First-principles data

Within r2SCAN, Al on Ge's site next to C on Ge's site in diamond-cubic Ge (space group Fd-3m) (at the measured lattice, charge -1, C3v symmetry) is found to have a length of the Al–C bond at the defect center in a supercell of 64 lattice sites with single-k-point sampling of 2.064 Å and a net spin magnetic moment of 0 Bohr magnetons.